Simulation summary

crystal  space group  method  calculated band gap [eV]
Ba<sub>2</sub>HfTe<sub>2</sub>Se<sub>2</sub>  Pbam  HSE  1.44